Calculated properties

Tl$_3$BSe$_3$ in P2$_1$/m, No. 11, Tl$_\text{Se}$ defect, 2e (0.31, 0.25, 0.55), under optimal growth conditions for forming this defect by r²SCAN+rVV10 with HSE06 band edges (remark: further charges may be stable) → ΔE$_f$(q = +3) with the Fermi energy at the VBM 0.95 eV, ΔE$_f$(q = +2) with the Fermi energy at the VBM 1.48 eV, ΔE$_f$(q = +1) with the Fermi energy at the VBM 1.87 eV, ΔE$_f$(q = 0) with the Fermi energy at the VBM 3.01 eV
NASICON-type RbSn$_2$(PO$_4$)$_3$, Ni$_\text{Sn}$ defect, 6c position, (x, y, z) = (0, 0, 0.15), growth chemical potentials minimizing the defect's E$_{form}$ by r²SCAN with HSE06 band edges (remark: further charges may be stable) → ΔE$_f$(q = 0) with the Fermi energy at the VBM 3.01 eV, ΔE$_f$(q = -1) with the Fermi energy at the VBM 4.89 eV, ΔE$_f$(q = -2) with the Fermi energy at the VBM 7.86 eV, ΔE$_f$(q = -3) with the Fermi energy at the VBM 14.07 eV, ΔE$_f$(q = -4) with the Fermi energy at the VBM 19.68 eV